Q: What does r2SCAN meta-GGA give for tetragonal ZrNbC2 (I4_1/amd, No. 141)?
A: The enthalpy of formation is -0.8 eV per atom.

Q: What does r2SCAN meta-GGA give for CuAu7 (R3)?
A: The enthalpy of formation is 0.0 eV per atom.

Q: What does r2SCAN meta-GGA give for Li3Hg (Pnma)?
A: The enthalpy of formation is -0.2 eV per atom.

Q: What does r2SCAN meta-GGA give for orthorhombic CeMgIrIn3 (Cmcm, No. 63)?
A: The enthalpy of formation is -0.5 eV per atom.

Q: What does DFT (PBEsol) give for triclinic Pb3B4O6F6 (P1, No. 1)?
A: The enthalpy of formation is -2.4 eV per atom.

Task: estimate the DFT (PBE) result for tetragonal Lu2InH (I-4m2, No. 119).
Answer: enthalpy of formation -0.5 eV per atom

Q: What does DFT (PBE) give for rhombohedral Pr3BiTe3 (R3c, No. 161)?
A: The enthalpy of formation is -1.3 eV per atom.

Q: What does r2SCAN+rVV10 give for monoclinic Pb3PO2F7 (Pm, No. 6)?
A: The enthalpy of formation is -2.5 eV per atom.

Task: estimate the r2SCAN meta-GGA result for hexagonal Zr3Ti2Ge3C (P6_3/mcm, No. 193).
Answer: enthalpy of formation -0.9 eV per atom

When TiO2 (phase not stated) is measured, the formation enthalpy is -939.7 kJ/mol (298.15 K).
Task: estimate the r2SCAN meta-GGA result for TiO2 (P42/nmc).
Answer: enthalpy of formation -3.2 eV per atom

Q: What does r2SCAN meta-GGA give for tetragonal potassium lutetium tetrafluoride (P4/mmm, No. 123)?
A: The enthalpy of formation is -3.9 eV per atom.

Task: estimate the r2SCAN meta-GGA result for tetragonal Sr5Ni2O4Cl6 (I4/mmm, No. 139).
Answer: enthalpy of formation -2.5 eV per atom

Task: estimate the HSE06 hybrid DFT result for monoclinic Al2SeS2 (C2/m, No. 12).
Answer: enthalpy of formation -1.1 eV per atom

Task: estimate the r2SCAN meta-GGA result for orthorhombic TiFeH4 (Cmcm, No. 63).
Answer: enthalpy of formation -0.1 eV per atom

Q: What does r2SCAN+U+rVV10 give for monoclinic Fe2PtBr8 (C2/m, No. 12)?
A: The enthalpy of formation is -0.5 eV per atom.

Task: estimate the r2SCAN meta-GGA result for trigonal RbAg3S2 (P-3m1, No. 164).
Answer: enthalpy of formation -0.5 eV per atom

Task: estimate the r2SCAN meta-GGA result for tetragonal Ba9Mn2O9 (I4/mmm, No. 139).
Answer: enthalpy of formation -2.4 eV per atom

Q: What does r2SCAN meta-GGA give for ReMn6Ir6 (P4/mmm)?
A: The enthalpy of formation is -0.4 eV per atom.

Q: What does DFT (PBE) give for TbWB4 (Cmmm)?
A: The enthalpy of formation is -0.6 eV per atom.

Task: estimate the r2SCAN meta-GGA result for BaGaGe (P63/mmc).
Answer: enthalpy of formation -0.6 eV per atom

Q: What does DFT (PBE) give for triclinic CrVMoO7 (P-1, No. 2)?
A: The enthalpy of formation is -2.1 eV per atom.

Task: estimate the r2SCAN meta-GGA result for monoclinic AgFe2O4 (P2/m, No. 10).
Answer: enthalpy of formation -1.1 eV per atom

Q: What does r2SCAN meta-GGA give for rhombohedral ordered Mg0.5Zn0.5TiO3 (R3, No. 146)?
A: The enthalpy of formation is -3.0 eV per atom.

Q: What does r2SCAN meta-GGA give for Ca2AuZnGe2 (Pmc21)?
A: The enthalpy of formation is -0.7 eV per atom.

Task: estimate the r2SCAN meta-GGA result for KLiCd2BiSb (Amm2).
Answer: enthalpy of formation -0.4 eV per atom

Q: What does r2SCAN+U give for FeAuF4 (Pmna)?
A: The enthalpy of formation is -1.9 eV per atom.

Q: What does r2SCAN meta-GGA give for tetragonal Lu3Bi2Zr3O8 (P4/mmm, No. 123)?
A: The enthalpy of formation is -3.1 eV per atom.

Q: What does r2SCAN+rVV10 give for tetragonal gadolinium copper oxide (I4/mmm, No. 139)?
A: The enthalpy of formation is -2.9 eV per atom.

Experiment gives SrO (NaCl type, Fm-3m) a formation enthalpy of -592 kJ/mol (298 K).
Q: What does DFT (PBE) give for B2 strontium monoxide?
A: The enthalpy of formation is -2.3 eV per atom.

Task: estimate the r2SCAN meta-GGA result for tetragonal Sr3CuO2F4 (P4/mmm, No. 123).
Answer: enthalpy of formation -3.3 eV per atom

Task: estimate the r2SCAN meta-GGA result for rhombohedral La6Mg2As7 (R-3, No. 148).
Answer: enthalpy of formation -1.5 eV per atom

Task: estimate the r2SCAN meta-GGA result for orthorhombic ReFeB (Pnma, No. 62) (non-spin-polarized).
Answer: enthalpy of formation -0.1 eV per atom